model SiOCH: methylated a-SiO<sub>2</sub>, 2.8 Si-CH<sub>3</sub> nm⁻², 1.4 OH nm⁻², reaction O-H* + acetone → O-(acetone·H)*, 1.45 nm² supercell by r²SCAN+rVV10 (remark: one patch of a glass that a learned potential made; the slab may have a lower form) → H–O separation at the saddle point for the bond that forms 1.03 Å, C–O separation at the saddle point for the bond that forms 2.19 Å, O–H separation at the saddle point for the bond that breaks 1.59 Å, lower limit of the transition-state imaginary frequency 523 cm⁻¹, zero-point correction to the TS energy referenced to the separated reactants 0.01 eV